{"compound": "ordered Sc₀.₇₅Al₀.₂₅N", "space_group": "I4/mmm, no. 139", "system": "Si_Al, 1/4 substitution", "method": "DFT-r2SCAN", "a-axis lattice constant [Å]": 4.485, "length of lattice vector c [Å]": 8.646, "⟨d⟩ from the doped site to its 6 NNs [Å]": 2.150, "relative change in mean atomic volume [%]": 0.910}
{"compound": "ordered Cd₀.₂₅Zn₀.₇₅O", "space_group": "P3m1, no. 156", "system": "Al_Zn (site 2 of 3), x_Al = 16.7%", "method": "DFT (LDA)", "a-axis lattice constant [Å]": 3.208, "length of lattice vector c [Å]": 11.16, "⟨d⟩ from the doped site to its 4 NNs [Å]": 1.854, "relative change in mean atomic volume [%]": 0.348}
{"compound": "ordered CoNiSi₀.₅Ge₀.₅", "space_group": "Pm, no. 6", "method": "DFT-PBE", "a-axis lattice constant [Å]": 5.070, "cell parameter along the b axis [Å]": 3.746, "length of lattice vector c [Å]": 7.160, "β angle of the conventional unit cell [degrees]": 90.19}
{"compound": "TaFe2", "space_group": "Fd-3m", "method": "DFT-PBEsol", "a-axis lattice constant [Å]": 6.702}
{"compound": "ordered PbTe₀.₅S₀.₅", "space_group": "R3̄m, no. 166", "method": "DFT-r2SCAN", "a-axis lattice constant [Å]": 4.423, "length of lattice vector c [Å]": 21.62, "density [g/cm^3]": 7.808, "⟨d_NN⟩ [Å]": 3.076, "shortest interatomic distance d_min [Å]": 3.023}
{"compound": "ordered Ba₀.₅Sr₀.₅HfO₃", "space_group": "P4/mmm, no. 123", "method": "DFT-PBEsol", "a-axis lattice constant [Å]": 5.858, "length of lattice vector c [Å]": 4.140, "density [g/cm^3]": 7.923, "⟨d_NN⟩ [Å]": 2.241, "average distance d_avg from Hf to the 6 nearest atoms [Å]": 2.071}
{"compound": "potassium arsenide K₃As", "space_group": "P6₃/mmc, no. 194", "system": "Ca_K (11-fold site), x_Ca = 16.7%", "method": "DFT-PBEsol", "a-axis lattice constant [Å]": 5.668, "length of lattice vector c [Å]": 10.17, "⟨d⟩ from the doped site to its 11 NNs [Å]": 3.622, "relative change in mean atomic volume [%]": -1.630}
{"compound": "tantalum tin telluride TaSnTe₄", "space_group": "P2/m, no. 10", "method": "rVV10", "a-axis lattice constant [Å]": 6.473, "cell parameter along the b axis [Å]": 3.895, "length of lattice vector c [Å]": 7.608, "density [g/cm^3]": 7.025, "⟨d_NN⟩ [Å]": 2.868, "β angle of the conventional unit cell [degrees]": 93.32}
{"compound": "Sb₂S₃", "space_group": "R3̄m, no. 166", "system": "ε_biaxial = -0.5%, strain plane (0001)", "method": "PBE+D3(BJ)", "a-axis lattice constant [Å]": 3.863, "length of lattice vector c [Å]": 27.33}
{"compound": "LiNiP₂O₇", "space_group": "C2, no. 5", "method": "DFT-r2SCAN", "a-axis lattice constant [Å]": 6.568, "cell parameter along the b axis [Å]": 7.896, "length of lattice vector c [Å]": 4.441}
{"compound": "Si5CGe4", "space_group": "Imm2", "method": "DFT-PBEsol", "a-axis lattice constant [Å]": 3.739, "cell parameter along the b axis [Å]": 18.89, "length of lattice vector c [Å]": 5.284}
{"compound": "lithium iron cobalt phosphide Li₂FeCoP₂", "space_group": "P4̄m2, no. 115", "system": "Ni_Li, 1/8 substitution", "method": "DFT-PBE", "a-axis lattice constant [Å]": 3.646, "length of lattice vector c [Å]": 5.743, "⟨d⟩ from the doped site to its 9 NNs [Å]": 2.677, "relative change in mean atomic volume [%]": -3.031}
{"compound": "gamma-Ge₃N₄", "space_group": "Fd3̄m, no. 227", "system": "C_N, x_C = 6.25%", "method": "DFT-PBE", "a-axis lattice constant [Å]": 8.339, "⟨d⟩ from the doped site to its 4 NNs [Å]": 2.005, "relative change in mean atomic volume [%]": 0.989}
{"compound": "MoSSe", "space_group": "P6̄m2, no. 187", "method": "r2SCAN+D3(BJ)", "a-axis lattice constant [Å]": 3.233, "length of lattice vector c [Å]": 12.66}
{"compound": "lead selenide PbSe", "space_group": "I4/mmm, no. 139", "system": "Au_Pb, 25% Au doping, +1% biaxial strain in the (001) plane", "method": "DFT-PBEsol", "a-axis lattice constant [Å]": 4.407, "length of lattice vector c [Å]": 5.744, "⟨d⟩ from the doped site to its 6 NNs [Å]": 2.967, "relative change in mean atomic volume [%]": -5.378}
{"compound": "ordered Zr₀.₅Ti₀.₅N", "space_group": "P4/mmm, no. 123", "system": "O_N (next to 4 Ti and 2 Zr), x_O = 6.25%", "method": "DFT-PBE", "a-axis lattice constant [Å]": 3.158, "length of lattice vector c [Å]": 4.438, "⟨d⟩ from the doped site to its 6 NNs [Å]": 2.363, "relative change in mean atomic volume [%]": 0.423}
{"compound": "vanadium nickel fluoride VNiF", "space_group": "R3m, no. 160", "method": "DFT-PBE", "a-axis lattice constant [Å]": 2.619, "length of lattice vector c [Å]": 17.67, "density [g/cm^3]": 6.103, "⟨d_NN⟩ [Å]": 2.211, "shortest interatomic distance d_min [Å]": 2.074}
{"compound": "ordered W₀.₂₅Mo₀.₇₅SSe", "space_group": "P3m1, no. 156", "system": "Cr_Mo (site 1 of 3), 1/9 substitution", "method": "PBE+D3(BJ)", "remark": "doubtful", "a-axis lattice constant [Å]": 3.204, "length of lattice vector c [Å]": 24.85, "⟨d⟩ from the doped site to its 6 NNs [Å]": 2.434, "relative change in mean atomic volume [%]": -0.580}
{"compound": "LiZnSb", "space_group": "Cmc21", "method": "DFT (LDA)", "a-axis lattice constant [Å]": 4.344, "cell parameter along the b axis [Å]": 7.524, "length of lattice vector c [Å]": 7.033}
{"compound": "zirconium vanadium cobalt hydride Zr₂VCoH₆", "space_group": "Amm2, no. 38", "system": "Mo_Zr (site 2 of 2), 1/6 substitution", "method": "DFT-PBE", "a-axis lattice constant [Å]": 4.470, "cell parameter along the b axis [Å]": 3.538, "length of lattice vector c [Å]": 10.34, "⟨d⟩ from the doped site to its 9 NNs [Å]": 2.122, "relative change in mean atomic volume [%]": -2.514}
{"compound": "NbSSe", "system": "two-dimensional structure, biaxial strain ε_∥ = +1%", "method": "DFT-PBE", "a-axis lattice constant [Å]": 3.445, "thickness t measured between outermost atomic centres [Å]": 3.207}
{"compound": "manganese nickel silicide MnNi₂Si", "space_group": "Fm3̄m, no. 225", "method": "DFT-PBEsol", "a-axis lattice constant [Å]": 5.621}
{"compound": "Ti₂AlC MAX phase", "system": "Mn_Ti, 1/16 substitution", "method": "DFT-PBEsol", "a-axis lattice constant [Å]": 3.018, "length of lattice vector c [Å]": 13.56, "⟨d⟩ from the doped site to its 3 NNs [Å]": 1.988, "relative change in mean atomic volume [%]": -1.890}
{"compound": "MoCoNiCu", "space_group": "I-4m2", "method": "DFT-PBE", "a-axis lattice constant [Å]": 3.589, "length of lattice vector c [Å]": 7.515, "density [g/cm^3]": 9.505, "⟨d_NN⟩ [Å]": 2.538, "shortest interatomic distance d_min [Å]": 2.538}